## Ge2Ni3SiTi3 in P-62m, (10-10) slab, thickness t = 5.3 Å
HSE12s results
workfunction: 3.65 eV

## Ga2LaPt, (001) slab, ≈9-Å-thick layer with the outermost Ga substituted by Al, indices in the ordered crystal's lattice basis
optB88-vdW results
workfunction: 4.05 eV

## Nb2Ru3Ti in P4/mmm, (110) slab, thickness t = 8.6 Å
r²SCAN+SOC results
workfunction: 4.44 eV

## InNTi2 in P6_3/mmc, (10-10) slab, thickness t = 10.6 Å
HSE06 results
workfunction: 3.61 eV

## Sc5Cu4Al, (101) film, about 13 Å thick ({510} on the underlying cubic axes), with Ag for the outermost Cu
HSE06 results
remark: doubtful
workfunction: 3.59 eV

## MoNbSi in P-62m, (10-10) slab, thickness t = 6.0 Å
HSE06 results
workfunction: 4.38 eV

## LaPt4CuGa2 in R-3m, (11-20) surface, 10.6 Å film
r²SCAN results
workfunction: 4.45 eV

## Mo4S8Se2Ti, neutral selenium antisite on the molybdenum site (Se(Mo)) (site 3 of 4) in a sheet, periodic cell with 30 atoms
PBEsol results
remark: doubtful
workfunction: 5.49 eV